Relaxed structures from a DFT study of the aqueous cleavage of the Si-Si bond of Si(SiH3)2(OH)-SiH3 (a cluster model of silicon) by OH⁻; no further explicit waters

They can include metastable forms and fragments. Learned potentials proposed many of the starting structures.

The reactants' complex (11 H, 2 O and 4 Si atoms, charge -1, singlet), relaxed in B3LYP-D4 in a continuum of water:
17
pbc="F F F"
O -0.669 0.538 1.704
Si -0.027 0.408 0.238
Si -0.722 2.076 -1.287
Si -0.538 -1.631 -0.851
Si 2.336 0.508 0.192
O -1.871 -1.562 2.685
H -1.386 -0.756 2.307
H -0.366 3.45 -0.825
H -2.199 2.067 -1.5
H -0.088 1.89 -2.625
H 0.073 -1.684 -2.212
H -2.006 -1.83 -1.027
H -0.032 -2.819 -0.103
H 2.861 1.8 0.725
H 2.962 -0.574 1.008
H 2.863 0.365 -1.197
H -1.191 -2.244 2.77

The products' complex (11 H, 2 O and 4 Si atoms, charge -1, singlet), relaxed in B3LYP-D4 in a continuum of water:
17
pbc="F F F"
O -2.829 0.617 1.227
Si -1.56 -0.309 0.58
Si 0.269 0.131 2.033
Si -1.302 0.796 -1.503
Si 2.4 -0.73 -1.223
O -1.851 -1.862 0.453
H 1.39 -1.785 -0.977
H -0.132 -0.091 3.457
H 0.773 1.534 1.957
H 1.448 -0.753 1.795
H -2.614 0.941 -2.203
H -0.731 2.17 -1.381
H -0.411 0.05 -2.438
H 3.651 -1.058 -0.495
H 2.686 -0.644 -2.677
H 1.885 0.577 -0.748
H -3.073 0.417 2.144

An intermediate (11 H, 2 O and 4 Si atoms, charge -1, singlet), relaxed in B3LYP-D4 in a continuum of water:
17
pbc="F F F"
O -1.241 -1.672 0.816
Si -0.466 -0.519 -0.191
Si 0.573 0.228 1.995
Si -1.256 1.687 -0.471
Si 1.719 -0.785 -1.041
O -1.332 -1.238 -1.584
H -1.828 -2.258 0.314
H 1.355 -0.839 2.717
H -0.423 0.659 3.04
H 1.539 1.382 1.965
H -2.372 1.976 0.483
H -0.19 2.687 -0.163
H -1.79 2.054 -1.822
H 2.4 -1.952 -0.398
H 1.861 -1.012 -2.515
H 2.566 0.404 -0.723
H -1.114 -0.803 -2.421

An intermediate (11 H, 2 O and 4 Si atoms, charge -1, singlet), relaxed in B3LYP-D4 in a continuum of water:
17
pbc="F F F"
O 0.856 -0.035 2.168
Si -0.276 -0.295 0.965
Si 0.805 -1.248 -0.904
Si -1.847 -1.735 1.947
Si 0.635 2.496 -1.841
O -1.068 1.089 0.541
H 1.677 0.425 1.932
H 2.063 -0.538 -1.258
H 1.168 -2.661 -0.591
H -0.083 -1.267 -2.097
H -2.504 -1.098 3.121
H -2.901 -2.091 0.959
H -1.198 -2.994 2.403
H 2.122 2.68 -1.553
H 0.785 1.77 -3.174
H 0.371 3.891 -2.403
H -0.604 1.609 -0.215
